Calculated properties

C4H4I2HgN2 in C2/c was studied in r2SCAN+D3(BJ), where its hole eff. mass (directional harmonic avg.) equals 0.875 m_0.

When unstrained CdSiAs2 (I-42d) is measured, the band gap is 1.52 eV. Within BLYP, chalcopyrite CdSiAs2 (under uniaxial strain of +1% in the [001] direction) is found to have a calculated band gap of 0.61 eV.

ordered Ge1.5Sn0.5C3 in R3m was studied in rev-vdW-DF2, where its DOS near EF (about ±0.2 eV) equals 0.127 states/eV per atom.

Within GFN1-xTB (tight binding), ZrTi5N8 in Cmmm is found to have an average volume per atom of 9.6 Å^3/atom.

TiCu2Al in Fm-3m was studied in LDA, where its DOS near EF (about ±0.2 eV) equals 0.417 states/eV per atom, its ⟨vF⟩ equals 4.975 10⁵ m/s, its arithmetic mean of the Voigt and Reuss shear moduli equals 67.67 GPa, its Hill Young's modulus EH equals 178.4 GPa, its second-order elastic constant C11 equals 204.1 GPa and its second-order elastic constant C12 equals 143.8 GPa.

ordered YSc0.5In0.5N2 in C2 was studied in r²SCAN, where its heat of formation equals -1.51 eV atom⁻¹.

ordered Cd0.5Zn0.5S in P-4m2 (under biaxial strain of +1.6% in the (110) plane) was studied in GGA-PBEsol (remark: doubtful), where its average high-frequency dielectric constant equals 6.318 and its static refractive index n(0) averaged over directions equals 2.514.

Cd3Hg5S4Se4 in P3m1 was studied in MACE-MPA-0 (machine-learned potential), where its average volume per atom equals 28.8 Å^3/atom.

ZrNi2Zn3 in P6/mmm was studied in PET-OMat-S (machine-learned potential), where its second-order elastic constant C44 equals 63.38 GPa, its Poisson's ratio from the Hill-averaged bulk and shear moduli equals 0.290, its longitudinal acoustic velocity (polycrystalline average) equals 5.306 km/s, its polycrystalline transverse sound velocity equals 2.886 km/s and its Debye temperature from elastic wave velocities equals 394.2 K.

Within r²SCAN, BiO2 in C2/c is found to have a minimum first-shell coordination distance d_min of Bi of 2.091 angstrom and a d_max from Bi to its first coordination shell of 2.316 angstrom.

Within PBEsol+SOC, Mn5Al6 in Immm is found to have a net magnetization of 1.11 μB/atom.

ordered Cd0.6Zn0.4Se0.6Te0.4 in R3m (P = 2 GPa) was studied in GGA-PBEsol, where its average volume per atom equals 21.9 Å^3/atom.

MnAl2PbO6 in R3 was studied in r²SCAN (remark: not the ground state), where its arithmetic mean of the Voigt and Reuss shear moduli equals 85.51 GPa, its Hill Young's modulus EH equals 221.5 GPa, its second-order elastic constant C11 equals 349.6 GPa, its second-order elastic constant C12 equals 133.6 GPa, its second-order elastic constant C13 equals 92.67 GPa and its second-order elastic constant C33 equals 296.2 GPa.

HfWTi3C5 in R3m was studied in GGA-PBEsol, where its average volume per atom equals 10.4 Å^3/atom.

Within SCAN, TiCu2Zn in P4/mmm (remark: doubtful: it includes the strain energy of another functional's geometry) is found to have a heat of formation of -0.12 eV atom⁻¹.

ScO2 in C2/m (under biaxial strain of -1.2% in the (001) plane) was studied in HSE, where its calculated lowest direct bandgap equals 5.367 eV, its strain energy equals 3.164 meV atom⁻¹ and its mean in-plane stress (negative in compression) equals -4.106 GPa.

PuSe2 in P4/nmm was studied in GGA-PBEsol, where its average volume per atom equals 21.9 Å^3/atom.

Within TPSSh, Sc2MnTeO8 in Cmmm ((010)-layered antiferromagnetic order) is found to have a calculated band gap of 1.90 eV.

Within PBEsol+DMFT, FeCoSe3 in Cmc2_1 is found to have a maximum long-time d-shell magnetic moment in the paramagnetic phase of 0.312 μ_B, a maximum instantaneous local moment of a d shell of 1.592 μ_B and a m*/m_band of 1.522.

Within r²SCAN, V3Si5C8 in P3m1 is found to have an average volume per atom of 10.9 Å^3/atom.

Within r2SCAN+D4, Cs2UO4 in I4/mmm is found to have an average volume per atom of 20.5 Å^3/atom.

LiAl2NbO6 in R3 was studied in r²SCAN, where its average volume per atom equals 9.4 Å^3/atom.

Within r²SCAN, TiV3In2C2 in P3m1 is found to have an average volume per atom of 13.6 Å^3/atom.

ordered Cd0.75Hg0.25S0.25Te0.75 in R3m was studied in r²SCAN, where its calculated band gap equals 0.00 eV.